Calculated properties

With r2SCAN, we obtain for RbCmO$_2$ in R-3m, no. 166 an electron DOS effective mass of 0.53 m_e, an effective density of states for electrons at T = 300 K of 9.7e+18 cm^-3, a gap to the next-higher conduction band in the same spin channel of 0.59 eV, a hole effective mass of 4.5 m_e, a density-of-states mass m$_d$* for holes of 8.9 m_e and a VB effective density of states at 300 K of 6.7e+20 cm^-3.
Calculations on C$_{17}$H$_{14}$N$_4$OS in P-1, no. 2 with r2SCAN+rVV10 yield an electron DOS effective mass of 4.7 m_e, an effective density of states for electrons at T = 300 K of 2.6e+20 cm^-3, a ΔE to next CB of 0.04 eV, a hole effective mass of 3.3 m_e, a density-of-states mass m$_d$* for holes of 5.6 m_e and a VB effective density of states at 300 K of 3.3e+20 cm^-3.
Calculations on Heusler YCu$_2$In in Fm-3m, no. 225 with r2SCAN yield a heat of formation of -0.36 eV/atom.
Calculations on Fe$_2$GeO$_4$ in I4$_1$/a, no. 88 with r2SCAN+U yield a mean atoms-in-molecules (AIM) basin volume for Fe of 9.0 Å3, a mean atoms-in-molecules (AIM) basin volume for Ge of 7.9 Å3 and a mean atoms-in-molecules (AIM) basin volume for O of 12.3 Å3.
Calculations on Sr2Nb2O7 in Cmc21 with r2SCAN shifted to the HSE06 gap yield a refractive index along the a axis at 589 nm of 2.11, a n$_b$(589 nm) of 2.09 and a c-axis refractive index at 589 nm of 2.14. Experiment gives Sr2Nb2O7 (Cmc21) a refractive index of 2.17 (at 589 nm, greatest principal value) and a refractive index of 2.06 (at 589 nm, least principal value).
Calculations on ScPt$_2$Zn in Pmmn, no. 59 with r2SCAN yield a density of states at the Fermi level with spin-orbit coupling of 0.36 per eV per atom and an E$_{coh}$ (SOC) of 4.94 eV/atom.
With r2SCAN, we obtain for Sr2La2MgRu3O12 in P21/c a density of electronic states at ε$_F$ of 0.14 per eV per atom.
With r2SCAN, we obtain for Y$_2$MgPt$_3$Ge$_4$ in P-4m2, no. 115 a Ge 4p PDOS per atom integrated over occupied states of 3.1 and a barycentre of the filled part of the Ge 4p band referenced to the Fermi energy of -3.63 eV.
With r2SCAN, we obtain for Sc$_5$HfP$_6$ in C2/m, no. 12 an avg. Bader charge (Sc) of 1.69 e, an avg. Bader charge (Hf) of 1.93 e and an avg. Bader charge (P) of -1.73 e.
Calculations on BaRuF$_6$ in R-3m, no. 166 with r2SCAN yield an effective mass of electrons of 36.00 m_e.
With r2SCAN, we obtain for SrAlGeF in P4/nmm, no. 129 a color coordinate L* of 66, a CIELAB a* of 2, a yellowness (b*) of -11 and a C* (CIELAB color) of 11.
With r2SCAN, we obtain for AgCrIrO$_6$ in P-31c, no. 163 a plasma energy ħω_p of 1.33 eV, an rms electron group velocity at E$_F$ of 1.26 ×10⁵ m/s, a λ × ρ$_0$ of 38.5 ×10⁻¹⁶ Ω m², a smallest principal plasma frequency of 1.16 eV, a maximum plasma frequency of 1.40 eV and a best-axis ρλ of 35.3 ×10⁻¹⁶ Ω m².